{"compound": "Si0.5Ge0.5(100)-(2×1), with one H on each dimer atom", "system": "reacted MeCHO (turned into C2H5O (with H from the slab, on Si)), coverage 0.82 per nm²", "method": "r²SCAN on r²SCAN+rVV10 geometries", "remark": "one random arrangement of the alloy; other products may be lower", "adsorbate-induced vacuum level shift relative to the adsorbate-free surface [eV]": -0.09}
{"compound": "Hf_W defect in a free-standing 2H-WS2 monolayer", "method": "dielectric-dependent range-separated hybrid r²SCAN", "favored charge state with the Fermi energy at the gap centre [e]": -1, "upper limit of the stable charge-state range [e]": 1, "minimum stable charge state [e]": -2}
{"compound": "gaseous SiF(NH2)", "system": "name: amidofluorosilicon", "method": "ωB97X-D3(BJ)", "net atomic charge of silicon in the Hirshfeld scheme [e]": 0.28, "net atomic charge of fluorine in the Hirshfeld scheme [e]": -0.22, "Hirshfeld fragment charge of the amide (NH2) ligand [e]": -0.06}
{"compound": "non-crystalline SiO2 carrying 4.1 Si-CH3 terminations per nm² of surface", "system": "surface O atom (bonded to Si, and to Zr of the adsorbate; 0.5 Å below the adsorbate-free surface's top heavy atom) beside reacted ZrCl4 (split into Cl3Zr (on O) and Cl (on Si)), adsorbed at a surface density of 0.69 × 10¹⁴ per cm²", "method": "r²SCAN on r²SCAN+rVV10 geometries", "remark": "one small patch, and a learned potential made the glass; other products may be lower", "ground-state partial charge on O from Bader analysis [e]": -1.40, "Bader charge of O with the core hole (hole charge included) [e]": -0.83}
{"compound": "gas-phase reaction [Al(SiH3)3]2 → 2 Al(SiH3)3", "method": "ωB97M(2)//PBE0-D3(BJ)", "remark": "not checked against measurements", "enthalpy of dissociation at 298 K [kJ mol⁻¹]": 106.1}
{"compound": "COH adsorbed on the Ru (10-15) facet", "method": "RPBE//rev-vdW-DF2", "remark": "the same calculation in rev-vdW-DF2 missed its lab check", "formation energy taking CH4(g), H2O(g) and H2(g) as reference states [eV]": 1.68}
{"compound": "bare amorphous InGaZnO4 substrate", "system": "O atom (bonded to C, and to Zn of the surface) of intact adsorbed dicobalt hexacarbonyl tert-butylacetylene, adsorbed at a surface density of 0.86 × 10¹⁴ per cm²", "method": "PBEsol ΔSCF on r²SCAN+rVV10 geometries", "remark": "not checked against measurements; one small patch, and a learned potential made the glass", "core-level O 1s binding-energy shift (relative to O bonded to C in gaseous CCTBA) [eV]": -0.04}
{"compound": "GaN:Ge (P6_3mc, N_Ge = 6.1×10²⁰ cm⁻³, substitutional on 1.39% of the Ga sublattice)", "system": "periodic neutral impurities, r2SCAN lattice of the undoped host, spin-orbit coupling neglected", "method": "LAK on r²SCAN geometries", "remark": "the same calculation in HSE06 missed its lab check", "calculated bandgap shift upon doping, measured between the host-like band edges [eV]": -0.034}
{"compound": "loss of one Cl atom from adsorbed MoO2Cl to the Mo(110) surface, leaving MoO2* and Cl*", "method": "harmonic transition-state theory on rev-vdW-DF2", "remark": "this method missed its lab check on barriers; the saddle is mainly another motion than the bond's breaking", "200 °C forward rate constant, log10(k/s⁻¹)": 10.1, "300 °C forward rate constant, log10(k/s⁻¹)": 10.5, "400 °C forward rate constant, log10(k/s⁻¹)": 10.8, "lg(k_rev/s⁻¹) at 300 °C, site-normalised, unit coverages": 6.6}
{"compound": "SiI3 adsorbed on the Si-terminated TiSi(210) surface (b < c < a)", "method": "RPBE//rev-vdW-DF2", "remark": "the same calculation in rev-vdW-DF2 missed its lab check; an adsorbate has partly split; some starts fell apart, so it may be short-lived", "formation energy taking HI(g), SiH4(g) and H2(g) as reference states [eV]": -2.59}
{"compound": "interstitial O2 in an amorphous In–Ga–Zn oxide with atomic ratio In:Ga:Zn = 1:3:6", "system": "cavity-adjacent position occupied in the 0 charge state by spin-triplet O2, both O atoms uncoordinated by metal, ε_F at the CBM, chemical potential taken from O2 gas", "method": "HSE06 (relaxed in HSE06)", "remark": "a learned potential made the glass; not checked against measurements, and a related check on crystals missed; without dispersion; one site in one model", "E^f (q = 0) [eV]": 0.99}
{"compound": "Si–N bond scission in Si(NH2)3-NHBH2, a molecular model of SiBN, via acidic hydrolysis with H3O⁺ in water", "system": "explicit solvation by 3 further H2O, 1 mol dm⁻³ etchant, by an associative mechanism", "method": "LC-ωPBE-D3(BJ)/SMD//B3LYP-D4", "remark": "this method missed its lab check; the change with temperature is unreliable; probably overstates the barrier, as another protonated group would leave first; ωB97M-V's Si-N barriers are far below those from measured etch rates", "log10(k_Eyring/s⁻¹) per bond at 80 °C with 1 mol/L etchant": -4.2, "log10(k_Eyring/s⁻¹) per bond at 160 °C with 1 mol/L etchant": -1.1}
{"compound": "bare m-ZrO2(-111) surface", "system": "surface Zr atom (bonded to 6 O, and to N of the adsorbate; 1.2 Å below the adsorbate-free surface's top heavy atom) beside reacted trisilylamine (split into SiH3 (on O) and H6NSi2 (on Zr)), adsorbed at a surface density of 0.75 × 10¹⁴ per cm²", "method": "PBEsol ΔSCF on r²SCAN+rVV10 geometries", "remark": "its lab check passed, but had no case like this; its calibration, in a metal, may not carry over; other products may be lower; less sure for a transition metal in a compound", "Zr 3d5/2 core-electron binding energy (CEBE) from the adsorbate-free substrate's vacuum level on a scale anchored to one measured line [eV]": 186.15}
{"compound": "the reaction CH3C(O)CHCCH2* → CH3CCHCCH2* + O* on Si-terminated PtSi(011) (axes b < a < c)", "method": "rev-vdW-DF2", "remark": "this method missed its lab check", "E_a from the adsorbed reactant [eV]": 1.32, "transition-state energy referenced to the vapor-phase reactant [eV]": -1.98}
{"compound": "Sn on Hf's site in free-standing monolayer 1T-HfS2", "method": "rev-vdW-DF2", "remark": "a lower bound, as the guest's own compounds aren't counted; not checked against measurements", "neutral-state formation energy at Hf-rich chemical potentials, with alpha-phase tin as the Sn source [eV]": 4.12, "neutral-state formation energy at S-rich chemical potentials, with alpha-phase tin as the Sn source [eV]": -0.59}
{"compound": "NH2/H-terminated Si(100)-(2×1) (one of each per dimer, all NH2 on the same side of the dimer row)", "system": "band of the Si-H stretch of SiH bonded to three Si (2 modes per cell) at the reacting site before the step N-H* + MoO2Cl2 → N-MoO2Cl* + HCl, A_cell = 1.2 nm²", "method": "rev-vdW-DF2", "intensity-weighted average harmonic wavenumber [cm⁻¹]": 2049}
{"compound": "amorphous Si3N4 with 4.3 NH2 and 4.3 NH per nm²", "system": "reaction MeSO3H → O3SMe* + H* (by O-H scission, opening one of the surface's Si-N bonds; MeSO3H = methanesulfonic acid), 1.16 nm² cell", "method": "ωB97M-V//r²SCAN+rVV10", "remark": "not checked against measurements; its edge-sharing tetrahedra may be unusually reactive; one patch of a glass that a learned potential made; the slab has a lower form", "ΔE, separated reactants → adsorbed products [eV]": -1.38}
{"compound": "amorphous multicomponent oxide with In, Ga and Zn cations in a mole ratio of 1:2:1", "system": "O atom (bonded to 1 In, 1 Ga and 1 Zn; 2.49 Å from the defect) at an O vacancy (charge +2; the missing O was bonded to 1 In and 2 Ga; nearest metals Ga at 2.1 Å, In at 2.4 Å, Ga at 2.5 Å, Ga at 3.2 Å and Ga at 3.4 Å)", "method": "r²SCAN", "remark": "not checked against measurements; a learned potential made the glass; without the cell's charged background, about 0.2 eV higher per unit of positive charge; with the core hole its sign may differ", "O 1s binding energy shift in the initial-state approximation, relative to the O mean in the pristine film [eV]": -0.20, "initial-state oxygen 1s core-electron binding energy minus that of the same atom without the defect [eV]": 0.36}
{"compound": "amorphous multicomponent oxide with In, Ga and Zn cations in a mole ratio of 3:1:1", "system": "O atom (of a hydroxyl; neighbours In at 2.13 Å (which has 6 O), In at 2.18 Å (6 O), In at 2.25 Å (6 O); H at 0.975 Å; 0.98 Å from the defect) at interstitial H (charge +1; as a hydroxyl; nearest metals In at 2.4 Å, In at 2.5 Å, In at 2.6 Å, Ga at 3.1 Å and In at 3.1 Å), broadening = 1 eV, energy calibrated to expt. ZnO peak", "method": "r²SCAN with half a core hole", "remark": "not checked against measurements; a learned potential made the glass", "O K-edge absorption intensity at the top of peak 1 of 2 (as a cross section) [Mb]": 1.28, "maximum cross-section σ_max of O K-edge absorption peak 2 of 2 [Mb]": 1.35}
{"compound": "Cl on N's site in free-standing monolayer ZrNCl (β)", "method": "dielectric-dependent range-separated hybrid r²SCAN", "remark": "depends on the cell's size; such values missed their lab check", "(+1/+2) double donor level above the valence band [eV]": 2.47, "(+1/+2) double donor level below the conduction band [eV]": 1.41, "defect level ε(+2/+1) with respect to the vacuum level [eV]": -5.50}
{"compound": "gaseous BMe2(OSiMe3)", "system": "name: dimethyl(trimethylsiloxy)borane", "method": "binary-encounter-Bethe (BEB) theory on Hartree-Fock orbitals with an ωB97M-V threshold", "remark": "not checked against measurements", "σ_max (total electron-impact ionization) [Å²]": 20.3, "electron energy at the ionization cross section maximum [eV]": 76}
{"compound": "polar orthorhombic HfO2", "space_group": "Pca21", "system": "Mg_Hf–V_O complex, lowest-energy configuration for each charge state", "method": "HSE", "remark": "not checked against measurements", "relaxation volume at charge -2, Fermi level at the top of the valence band [Å3]": -0.8, "relaxation volume for q = -2, E_F at the CBM [Å3]": -3.7, "∂E^f/∂ε_biax, (001) plane, tensile ε > 0, q = -2, E_F = VBM [meV/%]": 13, "dE_f/dε (uniaxial stress ∥ [100], tensile ε > 0, q = -2, E_F = E_VBM) [meV/%]": 43}
{"compound": "BN", "space_group": "F-43m", "system": "O_N, total magnetization (μB): 0 for q = +1, 1 for q = 0", "method": "HISS", "remark": "one charge is never the lowest (negative U); from an extrapolated curve; such values missed their lab check", "lattice relaxation energy in charge state 0, starting from the relaxed structure of charge state +1 [eV]": 1.13, "Huang–Rhys factor S for relaxation in charge state 0 from the geometry of charge state +1": 15}
{"compound": "Sc-doped wurtzite GaN with Sc on 16.7% of cation sites", "system": "film orientation (0001), +3% biaxial strain, Ga40Sc8N48 simulation cell, one quasi-random structure", "method": "HSE06 on r²SCAN+rVV10 geometries", "remark": "this method missed its lab check", "calculated band gap E_g (counting any defect levels) [eV]": 3.1}